Calculated properties

* gaseous SiFBr2I, name: dibromofluoroiodosilane: ωB97M-V//ωB97X-D3(BJ) (remark: not checked against measurements) EA_ad 1.32 eV, first VDE of the corresponding monoanion 2.79 eV
* amorphous HfO$_2$ surface with an F coverage of 6.7 nm⁻², reaction Hf* + 4 F* + 4 HNMe2(g) → Hf vacancy + Hf(NMe2)4(g) + 4 HF(g) at a top Hf atom (originally bonded to 5 F and 1 O), A = 1.19 nm² per surface cell: ωB97M-V//r2SCAN+rVV10 (remark: r2SCAN+rVV10 missed its lab check on which materials etch; one patch of a glass that a learned potential made; the surface is metastable, as it has a lower form) overall ΔE per removed atom 9.21 eV
* CH$_2$C(CH$_2$)NH adsorbed on the Si-terminated NiSi$_2$(111) surface: rev-vdW-DF2 shortest C–Si bond length between adsorbate and surface 2.00 angstrom, shortest N–Si bond length between adsorbate and surface 1.89 angstrom, C–H bond length in the adsorbate 1.10 angstrom, largest C-C bond length inside the adsorbate 1.47 angstrom, C–N bond length in the adsorbate 1.37 angstrom, N–H bond length in the adsorbate 1.03 angstrom
* the gas-phase ion-pair formation e⁻ + GaCl(OEt) → GaCl⁻ + OEt⁺ (rearranged) + e⁻: PBE0-D3(BJ)//ωB97X-D3(BJ) (remark: not checked against measurements) thermochemical threshold at 0 K 7.52 eV
* the reaction NH3* → NH2* + H* on Ru(0001) precovered with 1.9 acac per nm², 1.59 nm² cell, acac: acetylacetonate: harmonic transition-state theory on optB88-vdW//rev-vdW-DF2 (remark: the same calculation in rev-vdW-DF2 missed its lab check on clean surfaces' barriers; the barrier may be too high, as the path starts above the reactants' lowest state; any barrier to entering the layer is left out) decadic logarithm of the reactive sticking coefficient at 300 °C in the absence of blocking by the layer -3.2
* gas-phase dissociative ionization e⁻ + MoMe(CO) → Mo(CO) + CH3⁺ + 2 e⁻: r2SCAN-D4//ωB97X-D3(BJ) (remark: not checked against measurements) thermochemical threshold at 0 K 12.56 eV
* zirconium disilicide (space group Cmcm), Zr_Si-V_Si pair: PBEsol (remark: not checked against measurements) pair binding energy (positive if bound) for Si vacancy and Zr on Si's site 1.02 eV
* SiN* dissociation to N* and Si* on the Mo(110) surface: harmonic transition-state theory on r2SCAN+rVV10//rev-vdW-DF2 (remark: the same calculation in rev-vdW-DF2 missed its lab check on barriers) 200 °C forward rate constant, log10(k/s⁻¹) 9.8, 300 °C forward rate constant, log10(k/s⁻¹) 10.3, 400 °C forward rate constant, log10(k/s⁻¹) 10.7, log10 of the reverse rate constant in s⁻¹ at 300 °C, per site at unit coverages 5.6
* gas-phase reaction SbH2(NEtMe) → SbH2 + NEtMe: PBE0-D3(BJ) Sb-N bond distance to the departing ligand in the reactant complex 2.030 angstrom, total WMBO to the leaving ligand 0.88, relaxed force constant of the dissociating bond 253 N/m, Σq_Bader over the atoms of the leaving ligand, reactant state -0.50 e, electronic bond dissociation energy without fragment relaxation 216 kJ/mol
* an isolated pair of neutral Y and Mo atoms, lowest electronic state found, spin-unrestricted: scalar-relativistic ωB97M-V (remark: unlike r2SCAN's) number of unpaired electrons (n$_α$ − n$_β$) at r = 0.35 Å 3
* diamond cubic Si (space group Fd-3m), Zn on Si's site next to a vacancy of Si, net spin 0 μB at charge 0 and 1 μB at charge -1: DD-r2SCAN (remark: it has rearranged away from the named sites; such values missed their lab check) vertical photoluminescence energy for electron capture at charge 0 0.42 eV, E$_{abs}$ for electron photoemission to the conduction band from q = -1 (vertical) 0.50 eV, vertical optical emission energy, defect to valence band, charge -1 before capture 0.65 eV, E$_{abs}$ for hole photoemission to the valence band from q = 0 (vertical) 0.73 eV
* TiC (space group Fm-3m), randomly placed Si atoms on Ti sites, 5.8 per 100 lattice sites, or 12% of the Ti sites, atoms at rest, averaged over directions: LDA + Kubo-Greenwood on PBEsol geometries (remark: not checked against measurements; the extrapolation to zero broadening is over 20% unsure; may be somewhat high, as the method gives the perfect crystal a resistivity too; functionals differ widely on it) residual electrical resistivity 33.8 μΩ cm, specific residual resistivity of the defects ρ$_0$/c 5.9 μΩ cm per % of sites
* gaseous HfCl2I⁻, singlet, anion of: dichloroiodohafnium: ωB97X-D3(BJ) ZPE correction 0.060 eV
* wurtzite GaN (space group P63mc), Y on Ga's site, neutral, 1e20 defects/cm³: HSE06 (partly with r2SCAN force constants) + T-matrix and Boltzmann transport (remark: the same calculation in r2SCAN missed its lab check; from a small supercell, whose images affect the defect strongly) lattice thermal conductivity perpendicular to the c axis at 300 K 129 W/m·K, c-axis lattice thermal conductivity κ$_L$ at 300 K 119 W/m·K
* GeEt4 adsorbed on hydroxylated α-Al2O3(0001), with 15.3 bridging OH per nm², non-dissociative adsorption, θ = 0.73 nm⁻²: RPBE-D3//r2SCAN+rVV10 (remark: not checked against measurements) electronic adsorption energy ΔE$_{ads}$, exothermic negative -0.79 eV
* H atom transfer from adsorbed PH$_2$ to the Al-terminated θ-CuAl$_2$(001) surface, leaving PH*: harmonic transition-state theory on r2SCAN+rVV10//rev-vdW-DF2 (remark: the same calculation in rev-vdW-DF2 missed its lab check on barriers) 200 °C forward rate constant, log10(k/s⁻¹) 9.0, 300 °C forward rate constant, log10(k/s⁻¹) 9.7, 400 °C forward rate constant, log10(k/s⁻¹) 10.2, log10 of the reverse rate constant in s⁻¹ at 300 °C, per site at unit coverages 5.0